Calculated properties

We ran r2SCAN+rVV10 on a Cl atom (bonded to 3 Ru of the surface; one of 4 alike) of reacted SnCl4 (split into Sn (on Ru) and 4 × Cl (on Ru)) on bare Ru(0001) surface (adsorption density 0.99 nm⁻²) (remark: other products may be lower) and found that its distance from Cl to the nearest surface Ru atom is 2.46 angstrom, its largest Cl(adsorbate)–Ru(surface) bond distance is 2.53 angstrom and its vertical distance above the highest heavy atom of the adsorbate-free surface is 2.0 angstrom.